Calculated properties

When neutral Cu on the In site (Cu_In) in In2Cu9Ti [C2/m] (36-atom cell) is calculated with v2-sregTM, the density of states within about 0.4 eV of the Fermi level is 0.531 states/eV per atom.